Ge2LaNiSi (#44) by r²SCAN -> volume 18 Å³ per atom
RbN3 (rubidium azide) (#63) by r²SCAN+rVV10 -> volume 18 Å³ per atom
N5Ta4 (#87) by r²SCAN -> volume 11 Å³ per atom
F5GeK (#19) by r²SCAN -> volume 14 Å³ per atom
Ni4ThZn (#187) by GGA-PBEsol -> volume 14 Å³ per atom
KNaLi12S7 (I4mm) by r²SCAN+rVV10 -> volume 16 Å³ per atom
KLi2NaO8S2 (#164) by r²SCAN+rVV10 -> volume 14 Å³ per atom
Li7B2 (Pmmn) by r²SCAN -> volume 16 Å³ per atom
NaSbO2 (sodium antimonite) (#12) by r²SCAN -> volume 16 Å³ per atom
Cd2Pd2Sr (#62) by r²SCAN -> volume 23 Å³ per atom
FeSbTa (#62) by r²SCAN -> volume 17 Å³ per atom
BaMgH4 (Cmcm) by r²SCAN -> volume 14 Å³ per atom
ZrTi3Sn2C2 (P3m1) by r²SCAN -> volume 16 Å³ per atom
HgSe3Si (#136) by r²SCAN+rVV10 -> volume 28 Å³ per atom
LiAsF6 (lithium hexafluoroarsenate) (#225) by r²SCAN -> volume 13 Å³ per atom
Li4O9Sc2Si2 (#1) by r²SCAN -> volume 12 Å³ per atom